When the reaction O-HfI3* + H2S → O-HfI2(SH)* + HI (co-reactant's ligand exchange; following O-H* + HfI4 → O-HfI3* + HI; the grafted Hf is bonded to one O and one OH of the surface) on SiO2(101) surface (α-cristobalite) bearing 4.9 OH/nm² as single silanols (1.63 nm² cell) is calculated with transition-state theory on HSE06-D3(BJ)//r²SCAN+rVV10 (remark: r2SCAN+rVV10 missed its lab check on barriers; the products lie above the transition state), the log10 of the gas-surface reaction rate in s⁻¹ per free site at a reactant gas pressure of 1 Torr and 100 °C is -3.7, the log10 of the gas-surface reaction rate in s⁻¹ per free site at a reactant gas pressure of 1 Torr and 200 °C is -2.6, the log10 of the gas-surface reaction rate in s⁻¹ per free site at a reactant gas pressure of 1 Torr and 300 °C is -2.0, the log10 of the gas-surface reaction rate in s⁻¹ per free site at a reactant gas pressure of 1 Torr and 400 °C is -1.5, the log10 of the rate constant in s⁻¹ from the adsorbed state at 100 °C is -1.1 and the log10 of the rate constant in s⁻¹ from the adsorbed state at 200 °C is 1.5. We ran harmonic transition-state theory on RPBE//rev-vdW-DF2 on the reaction MoNI* → MoN* + I* on Mo/N-terminated β-Mo2N(001) and found that its base-10 logarithm of the forward reaction rate constant in s⁻¹ at 200 °C is 8.3, its base-10 logarithm of the forward reaction rate constant in s⁻¹ at 300 °C is 9.2, its base-10 logarithm of the forward reaction rate constant in s⁻¹ at 400 °C is 9.9 and its log10 kb (s⁻¹ per site, unit coverages) at 300 °C is 13.1. We ran HSE06 on r²SCAN geometries on an In atom (bonded to 4 O; to 5 O without the defect; 2.49 Å from the defect) at an O vacancy holding two H (charge +2; as one H on metal and a hydroxyl; the missing O was bonded to 3 In and 1 Ga; nearest metals Ga at 1.8 Å, In at 2.3 Å, In at 2.5 Å, In at 2.5 Å and Ga at 3.6 Å) in amorphous In-Ga-Zn oxide (In:Ga:Zn = 2:1:2) (remark: such values missed their lab check, which had only other elements; a learned potential made the glass; the sign means little, as η is near 1) and found that its ¹¹⁵In nuclear quadrupole coupling constant (C_Q) is -267 MHz. When Au single atom + 2 V_Se2 (adjacent columns) in free-standing 1H-WSe2 monolayer (where it lands, in a periodic sheet of 77 atoms) is calculated with r²SCAN+rVV10, the energy of the highest occupied state referenced to the atom-side vacuum level is -4.93 eV and the LUMO energy relative to the vacuum level on the atom's side is -4.51 eV.